Computed values

[harmonic transition-state theory on RPBE//rev-vdW-DF2] dissociation of adsorbed CHOH to adsorbed CH and OH on the Ir(111) surface with CH3C preadsorbed at a coverage of 5.8 nm⁻², periodic surface cell of 1.03 square nanometres: 200 °C forward rate constant, log10(k/s⁻¹) = 5.6, 300 °C forward rate constant, log10(k/s⁻¹) = 6.9, 400 °C forward rate constant, log10(k/s⁻¹) = 7.8, log10 of the reverse rate constant in s⁻¹ at 300 °C, per site at unit coverages = 5.8
[r2SCAN+rVV10] Pbcn-ZrO2 containing 6.25 at.% Y (cation basis) and 3.12 at.% Cl (anion basis), σ = 0, single SQS configuration, Zr30Y2O62Cl2 (remark: not checked against measurements): calculated bandgap (counting any defect levels) = 4.66 eV
[DFT-r2SCAN] near-interface Ge vacancy in pseudomorphic Ge on Si(001), 3.6 Å deep on the Ge side of interface 1, 4 Ge bonds at the site (remark: one site in one model; the same calculation in HSE06 missed its lab check): thermodynamic transition level ε(-1/-2) relative to the Ge valence band maximum = 0.07 eV
[DFT-PBEsol] clean Mo(110), band of the C-H stretch of CH3 bonded to Al and Mo (the higher in wavenumber of 2 such; one mode per cell) at the reacting site after the step AlMe3 → AlMe2* + Me*, slab model with a cell area of 1.1 nm² (remark: not checked against measurements; the product may have lower forms): IR intensity per cell with the field normal to the surface = 1.6 km/mol
[RPBE//r2SCAN+rVV10] initially bare anatase TiO2(001), after adsorbing 5.5 HBr per nm², reaction HBr(g) → HBr(surface, split or whole), 1.28 nm² cell (remark: not checked against measurements; a rebuilt layer, which a real surface needn't reach; the starting surface has a lower form): average reaction energy from zero to this coverage = -0.72 eV, ΔE_r averaged over the coverage interval starting at 3.1 nm⁻² and ending at this coverage = -0.03 eV
[DFT-r2SCAN] non-crystalline In-Ga oxide of metal composition In:Ga = 2:1, O atom (bonded to 1 In and 2 Ga; 2.77 Å from the defect) at an O vacancy (charge +2; the missing O was bonded to 3 In and 1 Ga; nearest metals In at 2.4 Å, Ga at 2.5 Å, In at 2.5 Å, In at 2.6 Å and Ga at 3.3 Å) (remark: such values missed their lab check; a learned potential made the glass; includes a lasting rearrangement of the glass): ¹⁷O C_Q = 5.33 MHz, quadrupole asymmetry parameter η = 0.56
[DFT-r2SCAN] Bi-doped Si3Ge (P-4m2, 3.12% of Ge sites substituted, 3.8×10²⁰ cm⁻³), atomically ordered alloy, neutral dopants on a regular lattice, r2SCAN cell of the dopant-free crystal, SOC off (remark: not checked against measurements): doping-induced shift of the lowest level of the split conduction band edge = -0.127 eV, spectral weight carried by the lowest level arising from the conduction-band-edge splitting = 89 %, energy shift on doping of the second-lowest component of the split conduction band minimum = 0.253 eV, Bloch spectral weight of the next-to-lowest level of the split CB edge = 7 %
[DFT-r2SCAN] TiN (Fm-3m), Hf migration by the vacancy mechanism, on Ti's site, paired with a vacancy of Ti: net atomic charge of Hf from Bader analysis, lowest-energy state = 2.21 e, μ(Hf) in the lowest-energy state = 0 Bohr magnetons, defect relaxation volume in the ground state = 2.0 Å^3, d_min(Hf-N) in the lowest-energy configuration = 2.12 Å
[DD-PBE0 on HSE06 geometries] α-Al2O3, N_O-Cu_i associate, charge +1, spin 1/2, about C1 symmetry, nucleus: O with 4 Al at 1.92 to 2.09 Å and 1 Cu at 2.04 Å, 2.04 Å from the atom with the most spin, mean of 2 alike: ¹⁷O Fermi contact term = -15.7 MHz, ¹⁷O anisotropic hfi parameter (A∥ − a)/2 = -5.82 MHz, ¹⁷O quadrupole coupling constant = 1.81 MHz, atomic spin population (Voronoi partitioning) = 0.025 electrons
[DFT-PBEsol] bare m-ZrO2(-111), band of the Hf-Cl stretch of Cl bonded to Hf (one mode per cell) at the reacting site after the step HfCl3* → HfCl2* + Cl* (earlier: HfCl4 dissociates at its bond to Cl), slab model with a cell area of 1.3 nm² (remark: the product may have lower forms): mean bond distance of the stretching bonds = 2.323 Å
[DFT-r2SCAN] In-Ga-Zn oxide (amorphous, 1:3:6 metal atomic ratio), 42 Zn atoms, sample 8, generated by quenching, no defect introduced (remark: such values missed their lab check; a learned potential made the glass): mean absolute ⁶⁷Zn quadrupolar coupling constant C_Q over all sites = 23.6 MHz, mean absolute value of C_Q (e²qQ/h) for ⁶⁷Zn in the 3 ZnO3 polyhedra = 53.7 MHz, mean absolute value of C_Q (e²qQ/h) for ⁶⁷Zn in the 36 ZnO4 polyhedra = 21.4 MHz, mean absolute value of C_Q (e²qQ/h) for ⁶⁷Zn in the 3 ZnO5 polyhedra = 20.9 MHz
[HSE06 on r2SCAN geometries] non-crystalline In-Zn oxide of metal composition In:Zn = 2:1, O atom (bonded to 3 In and 1 Zn at 2.00 to 2.55 Å), sample 7, generated by quenching, no defect introduced (remark: such values missed their lab check; a learned potential made the glass): ¹⁷O C_Q = 2.87 MHz
[rev-vdW-DF2] CH3CH2CH3 on Al/Cu-terminated η2-CuAl(001) (axis setting b < c < a) (remark: this method missed its lab check): ΔE_ads (negative for stable adsorption) = -0.31 eV, formation energy relative to CH4(g) and H2(g) = 1.03 eV
[DFT-r2SCAN] In-Ga-Zn oxide (amorphous, 2:3:1 metal atomic ratio), In atom (bonded to 5 O; 3.38 Å from the defect) at an O vacancy (charge +2; the missing O was bonded to 1 In and 2 Ga; nearest metals Ga at 2.4 Å, In at 2.5 Å, Ga at 3.4 Å, In at 3.4 Å and Ga at 3.4 Å) (remark: not checked against measurements; a learned potential made the glass; includes a lasting rearrangement of the glass; without the cell's charged background, about 0.2 eV higher per unit of positive charge; with the core hole its sign may differ): initial-state ΔBE(In 1s) vs. the In mean in the defect-free film = 0.05 eV, initial-state In 1s core-level binding energy shift relative to the same atom in the defect-free structure = 0.03 eV
[r2SCAN ΔSCF] a-HfO2 between two TiN(001) contacts, added F atom (bonded to 2 Hf at 2.14 Å and 1 Ti at 2.17 Å; 2.0 Å into the amorphous HfO2 from the electrode's outer plane) at F on O's site (2.0 Å into the amorphous HfO2 from the electrode's outer plane) in a stack (remark: atoms' shifts narrowly missed their lab check; one small model of the interface; the stack has a lower, rebuilt form; the oxide's binding energies are probably too high): F 1s BE (vs. E_F, calibrated to one measured line) = 687.07 eV
[DFT (LDA)] polar Pca2₁ phase of HfO2 with 6.25 cat.% La and compensating vacancies on 1.56% of O sites, 0% biaxially strained (001) film, disorder represented by a single Hf30La2O63 SQS, concerted polarization flip along the tetragonal pathway (remark: the same calculation in r2SCAN+rVV10 missed its lab check; the tetragonal structure is distorted; real films switch at far lower fields): intrinsic E_c from the steepest slope of the path (forward) = 16.6 MV/cm, E_c (intrinsic, max. path slope, backward) = 13.0 MV/cm
[r2SCAN+rVV10//rev-vdW-DF2] the reaction SiHCl3* → SiCl3* + H* on Si-terminated C54-TiSi2(111) precovered with 3.9 (Cp) per nm², 1.82 nm² cell (remark: the same calculation in rev-vdW-DF2 missed its lab check on clean surfaces' barriers; the layer has a lower arrangement that the search missed; DFT didn't follow the whole path; the saddle is mainly another motion than the bond's breaking; the clean surface's cell may differ in width; the clean surface's value is doubtful; it binds differently on the clean surface): ΔE_a,app (covered − clean), with gas-phase reference states = 1.89 eV
[DFT-r2SCAN] added hydrogen atom in amorphous Ru70Ta30, in one cell, at the most stable site, with nearby atoms Ru 1.87, Ru 2.07, Ru 2.08, Ru 2.09, Ta 2.23, Ta 2.68 Å away (remark: a learned potential made the glass): H vibrational frequency (frozen host, lowest of three modes) = 392 cm⁻¹, partial-Hessian vibrational frequency (only the H atom displaced, middle of three modes) = 664 cm⁻¹, H vib. freq. (highest of 3, fixed host) = 815 cm⁻¹
[DFT-r2SCAN] In-Ga-Zn oxide (amorphous, 1:4:1 metal atomic ratio), Ga atom (bonded to 4 O; 2.94 Å from the defect) at an O vacancy holding two H (charge 0; as two H on metals; the missing O was bonded to 1 In, 1 Ga and 2 Zn; nearest metals Zn at 1.9 Å, Zn at 2.0 Å, In at 2.2 Å, Ga at 2.3 Å and Ga at 3.6 Å) (remark: such values missed their lab check; a learned potential made the glass; includes a lasting rearrangement of the glass; the sign means little, as η is near 1): C_Q(⁷¹Ga) = -19.2 MHz, quadrupole asymmetry parameter η = 0.93
[RPBE on r2SCAN geometries] Ta4N3 (I4/mmm, tetragonal), Re_i, defect rock salt, vacancies ordered (remark: not checked against measurements): solution energy of Re relative to bulk Re = 7.87 eV
[DFT-r2SCAN] PtAl2 (Fm-3m, cubic), vacancy-assisted lanthanum migration, substitutional on the Al site, paired with V_Al (remark: this method missed its lab check; may not be converged with the cell's size): activation energy of diffusion at a fixed vacancy concentration = -0.11 eV
[rev-vdW-DF2] β-Si3N4(0001) functionalized with NH2 at 6.0/nm² and NH at 6.0/nm², band of the symmetric N-H stretch of weakly hydrogen-bonded NH2 bonded to Si (one mode per cell) at the reacting site after the step Ru(chd)(CO)3 → Ru(chd)(CO)2* + CO (chd = 1,3-cyclohexadiene), slab model with a cell area of 1.5 nm² (remark: the product may have lower forms): mean bond distance of the stretching bonds = 1.019 Å
[DFT-PBEsol] Si(111), with one OH on each top Si atom, band of the bend of OH bonded to Hf and Si (2 modes per cell) at the reacting site after the step O-H* + HfCl4 → O-HfCl3* + HCl, 1.2 nm² cell (remark: an idealized termination; the product may have lower forms): intensity-weighted centroid of the harmonic frequencies = 988 cm⁻¹
[r2SCAN molecular dynamics] surface obtained by adding 3.1 HCl units per nm² to clean Ge(100) with p(2×2) dimer buckling, recoil ejection of GeCl from the surface, GeCl with 3 Ge-Ge bonds to the surface given 6.964 eV of translational energy straight out along the normal, its Ge starting 2.03 Å under the highest atom, single run in a 1.28 nm² cell at 0 K: perpendicular kinetic energy E_⊥ of GeCl at 16.19 fs = 6.04 eV, perpendicular kinetic energy E_⊥ of GeCl at 31.59 fs = 4.48 eV, perpendicular kinetic energy E_⊥ of GeCl at 51.39 fs = 3.18 eV, perpendicular kinetic energy E_⊥ of GeCl at 73.39 fs = 2.42 eV, perpendicular kinetic energy E_⊥ of GeCl at 97.59 fs = 1.90 eV, perpendicular kinetic energy E_⊥ of GeCl at 128.39 fs = 1.40 eV